First-principles data

monoclinic LaMgSiO4F (C2/c, #15) was studied in HSE06, where its theoretical least direct gap equals 7.46 eV.

Within HSE06, cubic sodium hexafluoroscandate (Ia-3, #206) is found to have a theoretical least direct gap of 8.99 eV.

monoclinic Mg4HgAl2Se8 (P2, #3) was studied in HSE06, where its theoretical least direct gap equals 2.49 eV and its theoretical band gap with spin-orbit coupling equals 2.40 eV.

tetragonal SnGe6Si (I-42m, #121) was studied in HSE06, where its theoretical least direct gap equals 0.73 eV and its theoretical band gap with spin-orbit coupling equals 0.45 eV.

Within HSE06, tetragonal Mg4ZnO5 (I4/m, #87) is found to have a theoretical least direct gap of 5.73 eV, a density of 4.30 g/cm³ and an energy above competing phases of 23 meV/atom.

Within HSE06, monoclinic lithium bicarbonate (P2_1/c, #14) is found to have a theoretical least direct gap of 7.84 eV.

rhombohedral WAsS (R-3m, #166) was studied in HSE06, where its theoretical least direct gap equals 1.22 eV and its theoretical band gap with spin-orbit coupling equals 0.64 eV.

Within r²SCAN+U, gamma-iron orthosilicate (Fd-3m, #227) is found to have a theoretical least direct gap of 2.59 eV.